the product complex of the gas-phase ligand exchange Zr(N(CH3)2)4 + Al(CH3)3 → Zr(N(CH3)2)3(CH3) + Al(N(CH3)2)(CH3)2, singlet
functional: ωB97X-D3(BJ)
entropy minus the summed entropies of the isolated reactants, all at 1 bar and 298 K: -238.0 J/(mol K)
internuclear distance R(N–Al) of the additional bond between the two reactant fragments: 1.95 angstrom
Mayer bond order for the additional inter-reactant N-Al bond: 0.54
Hirshfeld partial charge summed over the first reactant's atoms: 0.24 e